{"compound": "Au2Cu", "space_group": "I4/mmm, no. 139", "system": "(001) face, 22.9 Å slab", "method": "r2SCAN meta-GGA", "⟨dNN⟩ [Å]": 2.679, "slab thickness between the outermost nuclei [Å]": 20.87, "separation of the closest pair of atoms [Å]": 2.659}
{"compound": "Fe4Al3Si", "space_group": "P4/mmm", "system": "(110) surface, 6.0 Å film", "method": "r2SCAN meta-GGA", "DOS within ~0.2 eV of EF [states/eV per atom]": 0.682, "spin polarisation in the vicinity of the Fermi level [%]": -46.45, "largest atomic spin magnetic moment [μ_B]": 2.448}
{"compound": "MnFe2B", "space_group": "I-4", "system": "(110) surface, 11.8 Å film", "method": "GGA-PBEsol", "remark": "doubtful", "work function [eV]": 4.56}
{"compound": "Hf2Zr3C5", "space_group": "C2/m", "system": "(100) surface, 4.7 Å film", "method": "r2SCAN meta-GGA", "work function [eV]": 3.66}
{"compound": "MgHg2S3", "space_group": "Imm2, no. 44", "method": "revTPSS", "directional harmonic mean hole mass ⟨1/mh*⟩⁻¹ [m₀]": 0.258}
{"compound": "RhAsS", "space_group": "Pca21, no. 29", "system": "(010) face, 11.5 Å slab", "method": "HSE06 hybrid DFT", "electron affinity χ [eV]": 4.50}
{"compound": "BaAu2SiSe4", "space_group": "I222", "system": "Sb substituting for Si, 1 in 4", "method": "HSE06 hybrid DFT", "remark": "doubtful: a missing or small moment may come from starting with too little spin, or none", "calculated widest gap in the density of states around EF [eV]": 0.941, "calculated ε(lowest unoccupied) − ε(highest occupied) [eV]": 0.000}
{"compound": "Y3Cu4Si2", "space_group": "C2/m", "system": "(110) surface, 7.6 Å film", "method": "PET-OMAD-S (machine-learned potential)", "γ_surf [J m⁻²]": 1.53}
{"compound": "CuNi5Te8", "space_group": "I-4m2, no. 119", "system": "neutral N_{i}, relative to the pure elements, supercell of 28 atoms", "method": "SevenNet-0 (machine-learned potential)", "formation enthalpy [eV]": 2.42}
{"compound": "Pt12Co2Ni", "space_group": "I4/m", "method": "SevenNet-l3i5 (machine-learned potential)", "Voigt–Reuss–Hill shear modulus [GPa]": 75.74, "VRH Young's modulus [GPa]": 206.9, "single-crystal elastic constant C11 [GPa]": 340.3, "single-crystal elastic constant C12 [GPa]": 202.6, "single-crystal elastic constant C13 [GPa]": 230.0, "single-crystal elastic constant C33 [GPa]": 310.1}
{"compound": "PtAlIn3Ga", "space_group": "I212121, no. 24", "method": "r2SCAN meta-GGA", "DOS within ~0.4 eV of EF [states/eV per atom]": 0.301, "Voigt–Reuss–Hill shear modulus [GPa]": 25.12, "VRH Young's modulus [GPa]": 67.81, "mixing energy relative to PtAl4Ga and PtIn4Ga in the P4/mmm structure [meV atom⁻¹]": 39.30, "Poisson's ratio (Voigt–Reuss–Hill average)": 0.349, "longitudinal wave speed cL in a polycrystal [km/s]": 3.659}
{"compound": "CaIrAl4Si2", "space_group": "P4/mmm, no. 123", "system": "In_{Si}, sublattice concentration 1/8", "method": "HSE06 hybrid DFT", "ΔE_sub [eV]": 0.75}
{"compound": "Ag2SnSe3", "system": "(010) thin film, approx. thickness: 13 Å, orientation: {110} (parent cubic basis)", "method": "GGA-PBEsol", "work function [eV]": 4.97}
{"compound": "hexagonal pentatitanium trisilicide", "system": "Hf_{Ti} (8-fold site), sublattice concentration 1/30", "method": "HSE06 hybrid DFT", "DOS within ~0.4 eV of EF [states/eV per atom]": 0.416}
{"compound": "Rb2PoBr6", "space_group": "Fm-3m", "method": "r2SCAN meta-GGA", "CBM effective mass [m₀]": 0.43}
{"compound": "Sr2Au5Al5", "space_group": "Pmmm, no. 47", "system": "Pd_{Au} (next to 6 Al), sublattice concentration 1/10", "method": "HSE06 hybrid DFT", "ΔE_sub [eV]": -0.75}
{"compound": "CsAuTe", "space_group": "Pmma, no. 51", "system": "(001) face, 7.3 Å slab", "method": "GGA-PBEsol", "γ_surf [J m⁻²]": 0.09}
{"compound": "ZrSnTe4", "space_group": "Cmc21, no. 36", "system": "two-dimensional structure, 1 layer thick", "method": "GW (G0W0@r²SCAN)", "calculated minimum direct band gap [eV]": 1.723}
{"compound": "Rb2Li2SiO4", "space_group": "P-1, no. 2", "method": "GGA-PBEsol", "CBM effective mass [m₀]": 0.44}
{"compound": "Ag4GeSb3Te8", "space_group": "R-3m, no. 166", "system": "neutral Ge_{Te} (next to 3 Ag and 3 Sb), relative to the pure elements, supercell of 32 atoms", "method": "DFT-LDA", "formation enthalpy [eV]": 0.93}
{"compound": "barium copper tin selenide", "space_group": "Ama2, no. 40", "system": "Ga_{Sn}, sublattice concentration 1/4", "method": "HSE06 hybrid DFT", "remark": "doubtful: a missing or small moment may come from starting with too little spin, or none", "calculated ε(lowest unoccupied) − ε(highest occupied) [eV]": 0.000}
{"compound": "strontium titanium trioxide", "space_group": "R-3c, no. 167", "system": "neutral V_{O}, simulation box of 40 atoms", "method": "B3LYP", "remark": "doubtful", "total magnetic moment per cell [μ_B]": 2}
{"compound": "SrCa4O5", "space_group": "C2/m, no. 12", "system": "(010) face, 5.1 Å slab", "method": "HISS", "remark": "doubtful: it includes the strain energy of another functional's geometry", "γ_surf [J m⁻²]": 1.75}
{"compound": "HfCo6Ga5", "space_group": "Cmmm, no. 65", "system": "(010) face, 12.2 Å slab", "method": "r2SCAN meta-GGA", "remark": "doubtful", "magnetic moment [μ_B/atom]": 0.30}
{"compound": "NbNi2", "space_group": "I4/mmm, no. 139", "system": "(001) face, 3.9 Å slab", "method": "MS1", "work function [eV]": 4.86}
{"compound": "MgCd2Te3", "space_group": "P3m1", "system": "Sb substituting for Te (site 5 of 6), 1 in 18", "method": "r2SCAN meta-GGA", "a [Å]": 4.622, "unit-cell parameter c [Å]": 22.55, "average distance from the dopant site to its 4 nearest neighbors [Å]": 2.777, "change in average atomic volume [%]": 0.025}
{"compound": "Cd6ZnS4Se3", "space_group": "R3m, no. 160", "method": "HSE06 hybrid DFT", "calculated widest gap in the density of states around EF [eV]": 1.639, "calculated ε(lowest unoccupied) − ε(highest occupied) [eV]": 1.639}
{"compound": "Sr2Ag4In3Al", "space_group": "P-4m2, no. 115", "system": "neutral Ag_{In} (4-fold site), simulation box of 30 atoms", "method": "r2SCAN meta-GGA", "average outward relaxation of the first-neighbor shell around the defect [Å]": -0.027, "displacement d_max of the most displaced host atom [Å]": 0.289}
{"compound": "TaMo3ReS10", "space_group": "Cm, no. 8", "method": "PET-MAD-S 1.6+D3(BJ) (machine-learned potential)", "Voigt–Reuss–Hill shear modulus [GPa]": 37.61, "VRH Young's modulus [GPa]": 91.82, "Poisson's ratio (Voigt–Reuss–Hill average)": 0.221}
{"compound": "CaRuAsF", "space_group": "P4/nmm", "system": "(100) surface, 8.1 Å film", "method": "HSE06 hybrid DFT", "remark": "doubtful: it includes the strain energy of another functional's geometry", "γ_surf [J m⁻²]": 1.29}
{"compound": "Sc4GeC2Bi", "space_group": "P-6m2", "method": "GGA-PBEsol", "DOS within ~0.4 eV of EF [states/eV per atom]": 0.306}
{"compound": "AgHg2TlS4", "space_group": "I-42m", "method": "GGA-PBEsol", "enthalpy of formation [eV atom⁻¹]": -0.18}